Pd$_2$Si (space group #189), tin impurity atoms dissolved, rich limits set by the pure elements or spontaneous vacancies, ignoring other compounds | RPBE on r2SCAN geometries (remark: the same calculation in r2SCAN missed its lab check; this route is in doubt) | activation energy for Pd-vacancy-mediated diffusion at equilibrium under Pd-rich conditions, referenced to the most stable site: 5.15 eV | Q (V_Pd mechanism, equilibrium, Si-rich, from the most stable site): 1.34 eV